DFT results

Formula  Space group  System  Method  Remark  Result  measured
L12 Ni3Ge  -  external pressure of 4 GPa  GGA-PBE  -  mean Fermi speed 1.647 10⁵ m/s  -
cubic Ga3Li  Pm-3m  -2.4% biaxial strain parallel to (111)  GGA-PBEsol  doubtful  mean Fermi speed 12.28 10⁵ m/s  -
hexagonal EuGe2  P6/mmm  -  GGA-PBE  -  mean Fermi speed 3.483 10⁵ m/s; largest local magnetic moment (spin contribution) 6.653 μ_B  -
cubic MgPb3  Pm-3m  in the MgIn3 lattice  GGA-PBE  doubtful  mean Fermi speed 7.797 10⁵ m/s  -
orthorhombic NiAg  Cmmm  -  GGA-PBE  -  mean Fermi speed 2.901 10⁵ m/s; largest local magnetic moment (spin contribution) 0.416 μ_B  -
CaS3  Pmm2  at 2 GPa  optB86b-vdW  -  mean Fermi speed 13.32 10⁵ m/s  -
cubic MoW3  Fm-3m  in the Nb3Mo lattice  GGA-PBEsol  doubtful  mean Fermi speed 4.939 10⁵ m/s  -
tetragonal SbSe3  P4/mmm  shear strain of +5.4% between the [001] and [100] directions  GGA-PBE  doubtful  mean Fermi speed 10.47 10⁵ m/s  -
hexagonal MnTe  P63/mmc  -  GGA-PBEsol  -  mean Fermi speed 3.300 10⁵ m/s; largest local magnetic moment (spin contribution) 3.745 μ_B  ordered moment = 5 μB (NiAs type, for Mn)
InAlNSb  R3m  -  GGA-PBEsol  doubtful  mean Fermi speed 3.924 10⁵ m/s  -
L12 Au3Ni  Pm-3m  -  WC  -  mean Fermi speed 5.117 10⁵ m/s  -
hcp Sr  P63/mmc  -  r²SCAN  doubtful  mean Fermi speed 3.220 10⁵ m/s  -
4H-Ag  P63/mmc  +3% shear strain between [0001] and [11-20]  PBE+D3(BJ)  -  mean Fermi speed 13.27 10⁵ m/s  -
HfN  P63/mmc  +1% biaxial strain in the (0001) plane, other dimensions held  GGA-PBE  doubtful  mean Fermi speed 4.728 10⁵ m/s  -
tetragonal BiSb  P4/mmm  Pm before optimization  PBEsol+D3(BJ)  doubtful  mean Fermi speed 12.90 10⁵ m/s  -
CuSiSb2  P4/mmm  at 2 GPa  GGA-PBE  doubtful  mean Fermi speed 10.28 10⁵ m/s  -
NiAg2  I4/mmm  -  LDA  -  mean Fermi speed 4.812 10⁵ m/s  -
hexagonal close-packed Ir  -  -  TPSS  doubtful  mean Fermi speed 5.243 10⁵ m/s  -
L12 Pt3Ni  Pm-3m  -  rSCAN  doubtful  mean Fermi speed 3.279 10⁵ m/s  -
cubic InSn3  Fm-3m  uniaxial strain ∥ [111]: -0.8%  r²SCAN  doubtful  mean Fermi speed 11.04 10⁵ m/s  -
tetragonal RbLiAu2  P4/mmm  external pressure of 4 GPa  r²SCAN  doubtful  mean Fermi speed 6.078 10⁵ m/s  -
Al3Sn  I4/mmm  -  GGA-PBEsol  doubtful  mean Fermi speed 10.90 10⁵ m/s  -
rhombohedral NiFe  R-3m  -  GGA-PBE  doubtful  mean Fermi speed 3.444 10⁵ m/s  -
hexagonal PtZn  P63/mmc  -  GGA-PBEsol  -  mean Fermi speed 5.420 10⁵ m/s  -